Calculated properties

UFeSe3 in Cmcm / LDA / magnetic moment: 0.40 μB per atom
VCoNiSi3 in R3m, uniaxial strain ∥ [1-100]: +2.25%, transverse dimensions constant / HSE06 / calculated lowest direct bandgap: 1.253 eV / optical transition energy (median): 2.966 eV
BaGa2Se2Te2 in Cccm / HSE06 / S-wave velocity of the polycrystalline material: 1.697 km/s / θD from elastic constants: 175.0 K
Ag3NO3Se in R3c / vdW-DF-cx / directionally averaged hole effective mass (harmonic mean): 1.414 m_e
AgIn3As2S2 in P-4m2 / PET-MAD-S 1.6 (machine-learned potential) (remark: without LO-TO splitting) / highest optical phonon frequency at Γ: 281 cm-1
Mg2SSe in P3m1 / PBEsol / stiffness matrix element C13: 39.25 GPa / stiffness matrix element C33: 73.40 GPa / stiffness matrix element C44: 15.30 GPa / Poisson's ratio (Hill): 0.361 / polycrystalline longitudinal elastic wave velocity vl: 5.205 km/s / S-wave velocity of the polycrystalline material: 2.426 km/s
BeCuSn2As4 in I-4 / PET-MAD-S 1.6 (machine-learned potential) / mean atomic volume: 23.0 A^3/atom
Ga2S2Te in Immm / r²SCAN / mean atomic volume: 23.0 A^3/atom
BaHfSe3 in Amm2 / RPA@r2SCAN / formation energy: -1.79 eV per atom
LaFe4Al8 in I4/mmm, (001)-plane biaxial strain: -1.5% / PBEsol / lattice parameter along the a axis: 8.621 Å / lattice constant c: 5.023 Å / ρ_calc: 5.144 g/cm3 / average nearest-neighbour interatomic distance: 2.574 Å / shortest center-to-vertex distance in the La coordination polyhedron: 2.955 Å / longest La–neighbour distance in the first coordination sphere: 3.296 Å [lab value: unstrained LaFe4Al8 (tetragonal, I4/mmm): a = 8.9 Å]
Nb2MoAl in Fm-3m / MS1 / mean atomic volume: 16.7 A^3/atom
C12H12N2O2 in P-1, P = 3 GPa / HSE06+D3 / calculated lowest direct bandgap: 0.805 eV